Si(100)-(2×1), with one H on each dimer atom, carrying the product of Si-H* + Ru(dmpd)2 → Si-Ru(dmpd)* + Hdmpd (with further changes of bonds), reaction RuH(dmpd)* + H2 → RuH2* + Hdmpd, 1.18 nm² surface unit cell by HSE06-D3(BJ)//r2SCAN+rVV10 (remark: not checked against measurements; a higher saddle may lie on the way; other bonds change too; the precursor's own reaction is doubtful) -> TS energy relative to separated reactants 0.96 eV
amorphous Si3N4 surface with 4.3 NH2 nm⁻² and 4.3 NH nm⁻², reaction [C8H17O3P]H* + HfCl4 → [C8H17O3P]HfCl3* + HCl at a full inhibitor layer of octylphosphonic acid (bound by OctPO3H2 + NH2* → PC8H18O3* + NH3; 4.3 per nm²), less one molecule per cell,, A = 1.16 nm², P = 10 Pa by transition-state theory on HSE06-D3(BJ)//r2SCAN+rVV10 (remark: not checked against measurements; from a constrained structure, not a true saddle; its edge-sharing tetrahedra may be unusually reactive; one patch of a glass that a learned potential made; the reference layer relaxed to a lower form; the slab has a lower form; the top may be a constrained point on the way into the layer; with estimated vibrations) -> Arrhenius activation energy of the surface reaction starting from the adsorbed state at 250 °C 0.16 eV, log10 of the first-order rate constant for reaction of the adsorbed species, in s⁻¹, at 250 °C 10.5, log10 of the reactive sticking coefficient at 250 °C -3.0